Computed values

monoclinic SrTi3(BO3)4 (C2, no. 5) | r²SCAN+U (remark: without LO-TO splitting) | highest optical phonon frequency at Γ: 1337 1/cm
orthorhombic Sc3CuO (Cmcm, no. 63) | r²SCAN (remark: without LO-TO splitting) | highest optical phonon frequency at Γ: 378 1/cm
Bi2B8O15 (P21) | r²SCAN (remark: without LO-TO splitting) | highest optical phonon frequency at Γ: 1555 1/cm
orthorhombic UMoO5 (Pcca, no. 54) | r²SCAN+U (remark: without LO-TO splitting) | highest optical phonon frequency at Γ: 910 1/cm
orthorhombic BaSrFeO4 (Cmcm, no. 63) | r²SCAN+U (remark: has imaginary modes; without LO-TO splitting) | highest optical phonon frequency at Γ: 502 1/cm
tetragonal Ta4N5 (I4/m, no. 87) | r²SCAN (remark: without LO-TO splitting) | highest optical phonon frequency at Γ: 692 1/cm
CaAg2CoF6 (P21/c) | r²SCAN+U (remark: without LO-TO splitting) | highest optical phonon frequency at Γ: 463 1/cm
C8H12S2 (Cmce) | r²SCAN+rVV10 (remark: without LO-TO splitting) | highest optical phonon frequency at Γ: 3160 1/cm
NASICON-type Na4Zr2Ge3O12 | r²SCAN (remark: without LO-TO splitting) | highest optical phonon frequency at Γ: 929 1/cm
triclinic YFeW2O8 (P-1, no. 2) | r²SCAN+U (remark: without LO-TO splitting) | highest optical phonon frequency at Γ: 888 1/cm
tetragonal CrTaNbO6 (P42nm, no. 102) | PBEsol+U (remark: without LO-TO splitting) | highest optical phonon frequency at Γ: 804 1/cm
rhombohedral ZnBeTe2 (R3m, no. 160) | r²SCAN+rVV10 (remark: without LO-TO splitting) | highest optical phonon frequency at Γ: 463 1/cm
orthorhombic Y4O4Te3 (Amm2, no. 38) | r²SCAN (remark: has imaginary modes; without LO-TO splitting) | highest optical phonon frequency at Γ: 479 1/cm
rhombohedral GaAlO3 (R32, no. 155) | r²SCAN (remark: without LO-TO splitting) | highest optical phonon frequency at Γ: 727 1/cm
rhombohedral LiHoS2 (R-3m, no. 166) | r²SCAN (remark: without LO-TO splitting) | highest optical phonon frequency at Γ: 291 1/cm
La(CN2)F (Cmcm) | r²SCAN (remark: without LO-TO splitting) | highest optical phonon frequency at Γ: 2085 1/cm